When RhCl on Rh(100) is calculated with rev-vdW-DF2 (remark: this method missed its lab check), the formation energy w.r.t. Rh(s) + HCl(g) + H₂(g) is -0.49 eV.